Calculated properties

Formula & Symmetry & System & Theory & Result & lab value \\
\hline
cuprous chromite & R$\bar{3}$m & - & r2SCAN+U & density ρ 5.60 g/cc; decomposition energy ΔE$_d$ (compound minus competing phases) -59 meV atom⁻¹ & - \\
magnesium oxide & Fm$\bar{3}$m & - & DFT (r2SCAN) & density ρ 3.60 g/cc; decomposition energy ΔE$_d$ (compound minus competing phases) -1570 meV atom⁻¹; E$_{coh}$ 5.25 eV atom⁻¹ & density 3.58 g/cm³ (magnesia), cohesive energy 998 kJ/mol (heats of formation) \\
LaCu & Pnma & NSP calculation & DFT (r2SCAN) & density ρ 6.84 g/cc; E$_{coh}$ 4.08 eV atom⁻¹; density of states at the Fermi level 0.603 per eV per atom & - \\
InV$_2$O$_5$ & Cmcm & - & r2SCAN+U & density ρ 5.08 g/cc; decomposition energy ΔE$_d$ (compound minus competing phases) 50 meV atom⁻¹; density of states at the Fermi level 0.20 per eV per atom & - \\
tricalcium aluminate & I4/mmm & - & DFT (r2SCAN) & density ρ 3.56 g/cc; decomposition energy ΔE$_d$ (compound minus competing phases) 42 meV atom⁻¹; E$_{coh}$ 6.02 eV atom⁻¹ & Ca3Al2O6 (cubic, Pa-3): density 3.04 g/cm³ (298 K) \\
CaCoF$_6$ & P$\bar{1}$ & - & r2SCAN+U & density ρ 3.38 g/cc; decomposition energy ΔE$_d$ (compound minus competing phases) -30 meV atom⁻¹ & - \\
NaCdAs & Pnma & - & r2SCAN+rVV10 & density ρ 5.25 g/cc; decomposition energy ΔE$_d$ (compound minus competing phases) -114 meV atom⁻¹; E$_{coh}$ 2.34 eV atom⁻¹ & - \\
LiScSe$_2$ & Fd$\bar{3}$m & - & r2SCAN+rVV10 & density ρ 4.30 g/cc; decomposition energy ΔE$_d$ (compound minus competing phases) -69 meV atom⁻¹; E$_{coh}$ 4.65 eV atom⁻¹ & - \\